With HSE06, we obtain for Al_Si in copper metasilicate (Pmma, orthorhombic) (Al doping level: 25%) (remark: not the ground state) a calculated HOMO-LUMO energy gap ΔEHL of 0.000 eV, a total spin moment ms of the cell of 3 μB and a highest spin magnetic moment among all atomic sites of 0.668 μB.

Calculations on Mg₂Zn₆S₂Te₅I (P1, triclinic) (near configuration) with r2SCAN yield a calculated HOMO-LUMO energy gap ΔEHL of 1.299 eV.

With HSE06, we obtain for Fe_W in tungsten trioxide (P4̄2₁m, tetragonal) (site fraction 1/8) a calculated HOMO-LUMO energy gap ΔEHL of 0.973 eV, a total spin moment ms of the cell of 4 μB and a highest spin magnetic moment among all atomic sites of 1.765 μB.

With r2SCAN+rVV10, we obtain for Ru_Ta in sodium tetrathiotantalate (I4̄2m, tetragonal) (site fraction 1/5) a calculated HOMO-LUMO energy gap ΔEHL of 0.251 eV.

Calculations on Pb substituting for Cu in stannite Cu2CdSnS4 (I-42m) (1 in 8) with AM05 yield a calculated HOMO-LUMO energy gap ΔEHL of 0.000 eV.

With r2SCAN, we obtain for Bi substituting for Te (next to 3 As) in Sn2As2Te5 (P-3m1) (1 in 20) a calculated HOMO-LUMO energy gap ΔEHL of 0.000 eV.

Calculations on neutral V_Ag in Rb₅AgO₂Te (P4/mmm, tetragonal) (calculated in a cell of 36 atoms) with HSE06 yield a calculated HOMO-LUMO energy gap ΔEHL of 0.667 eV, a total spin moment ms of the cell of 1 μB and a highest spin magnetic moment among all atomic sites of 0.564 μB.

Calculations on the lithium vanadium fluoride Li₂VF₆ (P4₂/mnm, tetragonal) with PBEsol+U yield a calculated HOMO-LUMO energy gap ΔEHL of 2.144 eV.

With r2SCAN, we obtain for Sn_Fe in naquite (iron monosilicide) (Sn doping level: 12.5%) a calculated HOMO-LUMO energy gap ΔEHL of 0.000 eV.

Calculations on Si_Al in TaFe₂Al intermetallic (P4/mmm, tetragonal) (site fraction 1/8) with r2SCAN (remark: doubtful: the moment doesn't fit the electron count, so bands are partly filled on this k-mesh) yield a calculated HOMO-LUMO energy gap ΔEHL of 0.000 eV.

Calculations on Hg2SeTe (P3m1) with r2SCAN+D3(BJ) yield a calculated HOMO-LUMO energy gap ΔEHL of 0.000 eV.

Calculations on In_Sn in ordered Sn₀.₅Ge₀.₅O (P4/nmm, tetragonal) (site fraction 1/8) with DD-RSH-CAM yield a calculated HOMO-LUMO energy gap ΔEHL of 0.449 eV, a total spin moment ms of the cell of 1 μB and a highest spin magnetic moment among all atomic sites of 0.125 μB.

Calculations on neutral Hᵢ in RbKSn₂Bi₂ intermetallic (P3m1, trigonal) (calculated in a cell of 24 atoms) with HSE06 yield a calculated HOMO-LUMO energy gap ΔEHL of 0.000 eV.

Calculations on neutral V_C (site 6 of 7) in Si₅C₇ (Pm, monoclinic) (calculated in a cell of 24 atoms) with r2SCAN yield a calculated HOMO-LUMO energy gap ΔEHL of 0.050 eV.

Calculations on Ni_Rh in LiZrRhSn intermetallic (F4̄3m, cubic) (site fraction 1/8) with WC yield a calculated HOMO-LUMO energy gap ΔEHL of 0.000 eV.

Calculations on rhombohedral Sb2Te3 (R-3m) with SOGGA11 yield a calculated HOMO-LUMO energy gap ΔEHL of 0.122 eV.

Calculations on Au_Pt (site 3 of 3) in Pt₃SnSeS₇ (Cm, monoclinic) (Au doping level: 16.7%) with HSE06+D3(BJ) (remark: doubtful: the run may have ended in a false, metastable or unconverged electronic or spin state) yield a calculated HOMO-LUMO energy gap ΔEHL of 0.000 eV, a total spin moment ms of the cell of 0.000 μB and a highest spin magnetic moment among all atomic sites of 0.000 μB.

Calculations on In₆P₅As (Pm, monoclinic) with LDA yield a calculated HOMO-LUMO energy gap ΔEHL of 0.188 eV.

Calculations on neutral V_Si (site 2 of 5) in GeSi₅ (P6̄m2, hexagonal) (calculated in a cell of 48 atoms) with mBEEF yield a calculated HOMO-LUMO energy gap ΔEHL of 0.189 eV.

With WC, we obtain for a neutral As vacancy in In3GaP3As (P3m1) (32-atom cell) a calculated HOMO-LUMO energy gap ΔEHL of 0.000 eV.

Calculations on epsilon-cobalt monosilicide with r2SCAN+rVV10 yield a calculated HOMO-LUMO energy gap ΔEHL of 0.000 eV.

Calculations on O_F (site 1 of 3) in zinc vanadium fluoride ZnVF₅ (C2/c, monoclinic) (O doping level: 10%) with r2SCAN+D3(BJ)-ATM yield a calculated HOMO-LUMO energy gap ΔEHL of 1.090 eV.

Calculations on neutral V_Y (7-fold site) in yttrium manganese sulfide Y₂MnS₄ (Cmc2₁, orthorhombic) (calculated in a cell of 28 atoms) with LDA (remark: not the ground state) yield a calculated HOMO-LUMO energy gap ΔEHL of 0.000 eV.

With r2SCAN+D3(BJ), we obtain for neutral Ti_Zr (site 2 of 2) in a sheet of zirconium titanium palladium telluride Zr₂TiPdTe₈ (calculated in a cell of 36 atoms) a calculated HOMO-LUMO energy gap ΔEHL of 0.000 eV.